Within r2SCAN, F-43m 3C-SiC with 1.56% Te occupancy of the Si site (7.6×10²⁰ cm⁻³) (without spin-orbit coupling, periodic arrangement of neutral dopant atoms, undoped bulk r2SCAN cell dimensions) (remark: the same calculation in HSE06 missed its lab check) is found to have a m*_opt (undoped host, rigid bands, same electron concentration) of 0.372 mₑ and an unscreened plasma frequency ħω_p (rigid-band model of the undoped host, same electron density) of 2.37 eV. atomic N adsorbed on 4H-SiC(0001), with one OH on each top Si atom (1.02 adsorbates per nm²) was studied in RPBE-D3//r²SCAN+rVV10 (remark: not checked against measurements; an idealized termination; at best metastable, as a reacted form is lower in r2SCAN+rVV10), where its energy of adsorption, negative when adsorption is favorable equals -0.07 eV and its adsorption energy per half N₂ molecule consumed, free N₂ as reference equals 4.98 eV. Within r2SCAN, an O atom (bonded to 1 Ga and 3 Zn; 3.60 Å from the defect) at interstitial H (charge +1; as a hydroxyl; nearest metals Zn at 2.4 Å, Zn at 2.4 Å, Zn at 2.5 Å, Ga at 2.6 Å and Ga at 2.7 Å) in amorphous Ga-Zn oxide (Ga:Zn = 1:1) (remark: not checked against measurements; a learned potential made the glass; includes a lasting rearrangement of the glass; without the cell's charged background, about 0.2 eV higher per unit of positive charge; with the core hole its sign may differ) is found to have an initial-state O 1s core-level binding energy shift relative to the O average in the defect-free film of 0.36 eV and an O 1s BE shift (initial state only, same atom, defective minus pristine) of 0.09 eV. Within ωB97M-V/SMD//B3LYP-D4 with 12 explicit outer waters, the aqueous half-reaction [VO(OH)3] + H2O + e⁻ ⇌ [VO(OH)3(H2O)]⁻ (remark: the method's mean absolute error on like measurements is 0.19 V) is found to have a standard electrode potential vs SHE of 0.51 V. Within r²SCAN+rVV10//rev-vdW-DF2, the surface reaction Ti(CH₃CH(CH₂)CH₃)Cl₃(ads) → TiCl₃(ads) + CH₃CH(CH₂)CH₃(ads) on Al-terminated Al₃Ti(110) (remark: the same calculation in rev-vdW-DF2 missed its lab check) is found to have an energy barrier for the surface reaction from the adsorbed initial state of 0.49 eV. Interstitial H in zinc-blende CdTe (space group F-43m) (charge -1, C2v symmetry, local vibrational mode: the 3rd highest of 3, a bend or wag of H across its bonds to Cd and Cd) was studied in r2SCAN, where its fractional contribution of the defect's hydrogen atom to the kinetic energy of the mode equals 0.99 and its angle between ⟨110⟩ and the displacement of the defect H atom equals 0 deg. the aqueous cleavage of the Zr-O bond of Zr(OH)2F-OZr(OH)3 (a cluster model of ZrO2) by H2O2 (keeping its O-O bond) (3 further explicit waters, etchant at 1 mol/L, a path on which the metal first binds the new group) was studied in ωB97M-V/SMD//B3LYP-D4 (remark: this method missed its lab check; no saddle was found, so a constrained structure stands in for it; includes the metal's uptake of water; the metal may hold too few waters; forms with a further bridge, which can be much lower, were left out), where its activation free energy from the separated reactants to the first transition state (Zr–O bond formation) at 25 °C equals -31.1 kJ mol⁻¹. The reaction O-H* + HfCl4 → O-HfCl3* + HCl at a full inhibitor layer of acetylacetone (enol) (bound by Hacac + OH* → C5H7O2* + H2O; 2.5 per nm²), less one molecule per cell, on disordered RuO₂ on Ru(0001) with an OH density of 3.8 nm⁻² (ruthenium native-oxide model) (cell footprint 1.57 nm², gas pressure set to 10 Pa) was studied in transition-state theory on r²SCAN+rVV10 (remark: not checked against measurements; an unconfirmed saddle; one patch of a glass that a learned potential made; with estimated vibrations), where its E_a(from adsorbed state, 250 °C) in the Arrhenius rate law equals 0.28 eV, its log10(ν / s⁻¹) of the reaction out of the adsorbed state at 250 °C equals 13.1, its log10 of the surface reaction rate constant relative to the adsorbed state, k in s⁻¹, T = 250 °C equals 10.4 and its log10 of the reactive sticking coefficient at 250 °C equals 0.0. Within rev-vdW-DF2, an ordered monolayer of the carboxylic acid C13H26O2 (R-COOH → RCOO* + H*, R = dodecyl, H* on a surface anion) on pristine anatase TiO₂(101) (2.58 molecules/nm², 1 per cell) (remark: this kind of calculation missed its lab check; such changes were mostly too negative) is found to have a work function change upon coating (vacuum level shift, no band bending) of -1.13 eV. An O atom (bonded to 1 In and 3 Zn; 3.10 Å from the defect) at an O vacancy (charge 0; the missing O was bonded to 1 In and 3 Zn; nearest metals In at 1.7 Å, Zn at 1.8 Å, Zn at 1.9 Å, Zn at 2.3 Å and Zn at 3.4 Å) in amorphous oxide of In and Zn in the atomic ratio 1:3 was studied in HSE06 on r²SCAN geometries (remark: such values missed their lab check; a learned potential made the glass), where its ¹⁷O quadrupolar coupling constant C_Q equals 4.18 MHz. Within r²SCAN+rVV10//rev-vdW-DF2, decomposition of adsorbed CH₂OH to adsorbed CH₂ and adsorbed OH on Hf/N-terminated HfN(100) (remark: not checked against measurements; the program warned about an electronic state) is found to have a surface reaction energy ΔE, each adsorbate in its own cell of -1.42 eV. Within transition-state theory with Eckart tunneling on PBE0-D3(BJ)//ωB97X-D3(BJ), the vapor-phase ligand metathesis of In(CH₃)₃ with SiCl₄ giving In(CH₃)₂Cl and SiCl₃CH₃ (remark: not checked against measurements) is found to have a common logarithm of the high-pressure limiting rate coefficient in cm³ molecule⁻¹ s⁻¹ at 100 °C of -28.7, a common logarithm of the high-pressure limiting rate coefficient in cm³ molecule⁻¹ s⁻¹ at 200 °C of -25.9, a common logarithm of the high-pressure limiting rate coefficient in cm³ molecule⁻¹ s⁻¹ at 300 °C of -24.0 and a common logarithm of the high-pressure limiting rate coefficient in cm³ molecule⁻¹ s⁻¹ at 400 °C of -22.7. Within ωB97M-V/SMD//B3LYP-D4, the aqueous Si(OH)₃-OSiH₃ + OH⁻ reaction (Si–O cleavage, SiO₂ cluster model) (1 further explicit water, etchant at 1 mol/L, associative path) (remark: this method missed its lab check; with so few waters the separated reactants lie too high, so the etchant seems too reactive) is found to have a gas-phase electronic contribution to ΔG‡ at 25 °C of 10.3 kJ mol⁻¹, a contribution of implicit solvation to the free energy of activation at 25 °C of 35.9 kJ mol⁻¹, a zero-point component ΔE_ZPE of the Gibbs activation energy at 25 °C of -2.4 kJ mol⁻¹, a thermal enthalpy correction to ΔG‡ (excluding ZPE) at 25 °C of -3.2 kJ mol⁻¹ and an entropy correction (-TΔS) to the Gibbs activation energy at 25 °C of 7.9 kJ mol⁻¹. gaseous IrCl (name: iridium monochloride) was studied in ωB97M-V//ωB97X-D3(BJ) (remark: not checked against measurements; includes a large, rough spin-orbit shift), where its vertical electron affinity equals 1.53 eV. the aqueous cleavage of the Si-N bond of Si(OH)3-N(SiH3)2 (a cluster model of silicon nitride) by HCl (3 further explicit waters, etchant at 1 mol/L, its parts already together, direct path with no adduct) was studied in ωB97M-V/C-PCM//B3LYP-D4 (remark: this method missed its lab check; the change with temperature is unreliable; ωB97M-V's Si-N barriers are far below those from measured etch rates), where its log10 of the Eyring rate constant per bond (s⁻¹) at 80 °C and 1 M preassociated etchant equals 4.1. Within r2SCAN, a silicon–hydrogen defect pair (Si_Al–Hᵢ) in α-Al₂O₃ (charge 0, C1 symmetry, local vibrational mode: the highest of 3, mainly a stretch of Si-H) (remark: the structure may be metastable in r2SCAN) is found to have a change in harmonic wavenumber upon deuteration at the defect's H site of -778.8 1/cm, a ν(H)/ν(D) (harmonic, H → D at the defect) of 1.391 and a change in harmonic wavenumber when the defect's silicon-28 atom is replaced by silicon-30 of -2.7 1/cm. SnO₂ (P42/mnm) heavily doped with W to 1.7×10²¹ cm⁻³ (6.25% substitution of Sn) (without spin-orbit coupling, periodic arrangement of neutral dopant atoms, undoped bulk r2SCAN cell dimensions) was studied in LAK on r²SCAN geometries (remark: the same calculation in HSE06 missed its lab check; dopant states pin the Fermi level, so the carrier count is an estimate), where its calculated dopant-induced band-gap change ΔE_g between host-derived band edges equals 0.182 eV. Within HSE06 on r²SCAN geometries, an In atom (neighbours O at 2.02, 2.10, 2.16, 2.21 and 2.28 Å; nearest metal In at 2.97 Å; 4.62 Å from the defect) at an O vacancy (charge +1; the missing O was bonded to 2 In and 1 Ga; nearest metals Ga at 1.8 Å, In at 2.5 Å, In at 2.6 Å, Ga at 2.9 Å and In at 3.6 Å) in amorphous oxide of In and Ga in the atomic ratio 3:1 (remark: not checked against measurements; a learned potential made the glass; it may ionize in a larger cell; this method's Ga and In couplings were 30 to 70% too small in two measured radicals; the isotropic part lacks core polarization; this form is never the stable one in HSE06) is found to have a ¹¹⁵In isotropic hyperfine coupling constant of 83.7 MHz, a principal ¹¹⁵In hyperfine coupling constant of least magnitude of 82.3 MHz, an A_mid(¹¹⁵In) (hyperfine principal value of intermediate magnitude) of 82.5 MHz and a strongest principal hyperfine coupling to the indium-115 nucleus of 86.5 MHz. The reaction HfCp(NMe2)3 → C11H22HfN3* + H* (by C-H scission; HfCp(NMe2)3 = (cyclopentadienyl)tris(dimethylamido)hafnium) at a full inhibitor layer of ethanol (bound by EtOH → C2H5O* + ½ H2; 4.7 per nm²) on bare Cu(111) slab (1.48 nm² supercell) was studied in optB88-vdW//r²SCAN+rVV10 (remark: not checked against measurements; the inhibitors move aside, over an unknown barrier), where its transition-state energy relative to the separated reactants equals 0.56 eV, its activation barrier from the adsorbed state equals 1.34 eV and its ΔE‡ shift of the TS level by the inhibitor (inhibited − uninhibited, best site on each) equals 1.09 eV. Within HSE06, Ba₃Ge₂N₂ (space group P2₁/m, monoclinic) (structure optimized with r2SCAN, axes chosen so that c > a > b) (remark: without dispersion, so weakly bound layers or chains may lie too far apart) is found to have a ρλ (constant λ, from direction-averaged σ) of 56.9 ×10⁻¹⁶ Ω m². Within HSE06 on r²SCAN geometries, an O atom (neighbours Ga at 1.85 Å (which has 4 O), Ga at 1.96 Å (5 O), In at 2.17 Å (4 O); 3.23 Å from the defect) at an O vacancy (charge +1; the missing O was bonded to 2 In and 2 Zn; nearest metals In at 2.0 Å, Zn at 2.1 Å, Zn at 2.3 Å, In at 2.8 Å and Zn at 3.2 Å) in amorphous InGaZnO_x (In/Ga/Zn molar ratio 1/3/2) (remark: a learned potential made the glass; this form is never the stable one in HSE06) is found to have an atomic s spin population ρ_s in the PAW sphere of 0.008 electrons and a spin-up minus spin-down p occupancy of the atom's PAW sphere of 0.083 electrons. Within r²SCAN+rVV10//PBE0-D3(BJ), the gas-phase reaction Al(dmap)Cl2 → AlHCl2 + CH3N(CH3)CH2C(CH3)O (dmap: 1-dimethylamino-2-propoxide) (remark: the same calculation in ωB97M-V missed its lab check on main-group barriers; the saddle lies below the separated products) is found to have an activation enthalpy at 298 K (one step) of 232.6 kJ mol⁻¹. Within DD-PBE0, substitutional N at the O site in a-InGaZnO with In:Ga:Zn = 1:4:1 (site-averaged) (remark: a learned potential made the glass; not checked against measurements, and a related check on crystals missed; a single hole may be bound too weakly) is found to have an E_CBM - E(+/0) of 1.58 eV, an E_CBM - E(0/-) of 1.52 eV, an E(+/0) - E_VBM of 2.53 eV and an E(0/-) - E_VBM of 2.59 eV. Within LDA, Gd-doped polar orthorhombic ZrO₂ (Pca2₁) with Gd on 6.25% of cation sites and charge-compensating vacancies on 1.56% of O sites (+1% biaxially strained (001) film, disorder represented by a single Zr₃₀Gd₂O₆₃ SQS, concerted polarization flip, polar and spacer layers exchanging roles) (remark: the same calculation in r2SCAN+rVV10 missed its lab check; real films switch at far lower fields) is found to have an E_c,int from the path's maximum slope, forward direction of 5.2 MV/cm and an E_c,int from the path's maximum slope, backward direction of 5.4 MV/cm.